Calculated properties

Q: What does DFT-HSE06 give for iron on the cobalt site in Ti₂MnRh₂CoAl₂ (space group P4̄m2, tetragonal) (on 1 of 4 sublattice sites) (remark: doubtful: the average over energy may be far from the value at the Fermi level itself, and can even change the other way)?
A: The density of states within about 0.4 eV of the Fermi level is 0.353 states/eV per atom.

Task: estimate the DFT-PBEsol result for the neutral nitrogen vacancy (site 2 of 3) in Ti₅NbC₃N₃ (space group P3m1, trigonal) (48-atom supercell, referenced to the pure elements) (remark: doubtful).
Answer: defect formation energy 2.05 eV

Task: estimate the r²SCANh result for Sr₂CuSi₂O₇ (space group P4̄2₁m, tetragonal) (remark: doubtful).
Answer: calculated widest gap near the Fermi level 2.742 eV

Q: What does r²SCAN+SOC give for HfRh₆Al₅ (010) (space group Cmmm, orthorhombic) (12.6 Å thick film) (remark: doubtful: it includes the strain energy of another functional's geometry)?
A: The surface energy is 1.90 J/m².

Q: What does AM05 give for YHfNi₂Al₄ (010) (space group Amm2, orthorhombic) (8.1 Å thick film)?
A: The density of states within about 0.2 eV of the Fermi level is 0.570 states/eV per atom.

Q: What does DFT-HSE06 give for Ti₆GaC (112̄0) (space group R3̄, rhombohedral) (7.7 Å thick film)?
A: The work function is 3.48 eV.

Task: estimate the EAM (force field) result for MgNiPd3Ag4 (space group Imm2).
Answer: transverse speed of sound in a polycrystal 1.905 km/s and elastic Debye temperature 252.6 K

Q: What does vdW-DF-cx give for bismuth on the tin site in La₅Ir₂Sn (space group Fmmm, orthorhombic) (on 1 of 4 sublattice sites) (remark: doubtful: it includes the strain energy of another functional's geometry)?
A: The substitution energy is -0.25 eV.

Q: What does DFT-HSE06 give for ZrV₄Ru₅ (110) (space group P4/mmm, tetragonal) (6.3 Å thick film) (remark: doubtful: it includes the strain energy of another functional's geometry)?
A: The surface energy is 2.62 J/m².

Q: What does DFT-r2SCAN give for BaAu₃TlIn₂ (space group Pm, monoclinic)?
A: The density of states within about 0.4 eV of the Fermi level is 0.371 states/eV per atom, the energy of mixing from BaAu3In3 and BaAu3Tl3 in the Pmmn structure is 2.135 meV/atom, the Poisson's ratio (Hill average) is 0.340, the longitudinal speed of sound in a polycrystal is 2.855 km/s, the transverse speed of sound in a polycrystal is 1.405 km/s and the elastic Debye temperature is 160.7 K.

Q: What does HSE12 give for KCl₂ (010) (space group C2/m, monoclinic) (10.8 Å thick film)?
A: The calculated smallest direct gap is 3.854 eV.

Task: estimate the WC result for ordered La₃GeTe₁.₅S₀.₅ (space group P1̄, triclinic).
Answer: density of states within about 0.4 eV of the Fermi level 0.398 states/eV per atom

Task: estimate the SG4 result for Ba2Au6Ge3 (space group P-62m) (remark: doubtful: it includes the strain energy of another functional's geometry).
Answer: energy of formation -0.42 eV per atom

Task: estimate the HISS result for neutral oxygen at an interstitial site in In₃Ga₂AlSb₆ (space group P2, monoclinic) (24-atom supercell).
Answer: calculated widest gap near the Fermi level 0.971 eV and calculated gap between filled and empty levels 0.971 eV

Task: estimate the r²SCAN+rVV10 result for neutral hydrogen at an interstitial site in Pb₃SnSe₄ (space group I4/mmm, tetragonal) (32-atom supercell, referenced to the pure elements) (remark: doubtful).
Answer: defect formation energy 1.18 eV

Task: estimate the r²SCAN+SOC result for a neutral scandium-on-selenium antisite (5-fold site) in MgY₃Sc₃Se₈ (space group R3̄m, rhombohedral) (30-atom supercell).
Answer: density of states within about 0.4 eV of the Fermi level 0.460 states/eV per atom

Q: What does r²SCAN+rVV10 give for a neutral vanadium-on-titanium antisite in Ti₂VC (space group P6₃/mmc, hexagonal) (32-atom supercell, referenced to the pure elements) (remark: doubtful: the cells may differ in a second way, such as a distortion that only some of them made, so their differences needn't come from the stated change)?
A: The defect formation energy is 0.04 eV.

Q: What does DFT-r2SCAN give for germanium on the carbon site in perovskite Ti₃AlC (on 1 of 8 sublattice sites)?
A: The density of states within about 0.4 eV of the Fermi level is 0.711 states/eV per atom.

Q: What does DFT-HSE06 give for Pd2Bi (space group P-62m)?
A: The calculated band gap is 0.00 eV.
In experiments on Pd2Bi (B8_1, P63/mmc), the band gap is 0 eV (a metal, no gap).

Task: estimate the DFT-HSE06 result for the (001) surface of TlTaSe3 (space group Pnma) (22.1 Å film).
Answer: ionization potential 5.48 eV

Task: estimate the DFT-r2SCAN result for the neutral scandium vacancy in ScCo₂In (space group P4/mmm, tetragonal) (32-atom supercell).
Answer: density of states within about 0.4 eV of the Fermi level 0.659 states/eV per atom

Task: estimate the MACE-MPA-0 (machine-learned potential) result for the (010) surface of CaBiO2Cl (space group P21/m) (10.2 Å film).
Answer: surface energy 0.54 J/m²

Task: estimate the SevenNet-0 (machine-learned potential) result for Si₆CSn₂Ge₃ (space group C2, monoclinic).
Answer: transverse speed of sound in a polycrystal 2.421 km/s and elastic Debye temperature 294.3 K

Task: estimate the DFT-r2SCAN result for the (110) surface of TaCuZn2 (space group P4/mmm) (5.9 Å film).
Answer: mean distance to the nearest neighbour 2.559 Å, distance between the film's outermost nuclei 4.001 Å and shortest distance between two atoms 2.476 Å

Task: estimate the PET-OMAD-S (machine-learned potential) result for LaPd₂Ga₂ (space group P4/nmm, tetragonal) (remark: doubtful: it relaxed to a cell whose proportions differ from the given one's by over 8%).
Answer: volume 19.1 Å³ per atom

Task: estimate the r²SCAN+rVV10 result for neutral oxygen at an interstitial site in TaMo₃Se₇Te (space group P3m1, trigonal) (36-atom supercell) (remark: doubtful: the cells may differ in a second way, such as a distortion that only some of them made, so their differences needn't come from the stated change).
Answer: density of states within about 0.4 eV of the Fermi level 0.243 states/eV per atom

Q: What does DFT-r2SCAN give for Cs2RhF6 (space group P-3m1) (remark: doubtful: the run may have ended in a false, metastable or unconverged electronic or spin state)?
A: The largest spin moment on one atom is 0.684 μB.

Q: What does HISS give for SrCu₃ (112̄0) (space group P6₃/mmc, hexagonal) (10.4 Å thick film) (remark: doubtful: it includes the strain energy of another functional's geometry)?
A: The surface energy is 0.89 J/m².

Task: estimate the r²SCAN+D3(BJ) result for FeTaNbS₆ (space group P1, triclinic).
Answer: mean electron mass 1.01 electron masses

Q: What does HISS+SOC give for Au₂Ga₂Sb (0001) (space group P6₃/mmc, hexagonal) (19.2 Å thick film)?
A: The calculated band gap is 0.00 eV.

Task: estimate the SevenNet-l3i5 (machine-learned potential) result for Pd2Cu9Au3 (space group I4/mmm).
Answer: shear modulus (Hill average) 34.18 GPa, Young's modulus (Hill average) 93.89 GPa, highest zone-centre vibration of the computed cell 234.9 cm⁻¹, energy of mixing from PdAu6 and PdCu6 in the P4/mmm structure -37.98 meV/atom, Poisson's ratio (Hill average) 0.374 and longitudinal speed of sound in a polycrystal 3.953 km/s

Task: estimate the DFT-r2SCAN result for MgInSnBi (110) (space group P4mm, tetragonal) (7.3 Å thick film).
Answer: surface energy 0.37 J/m²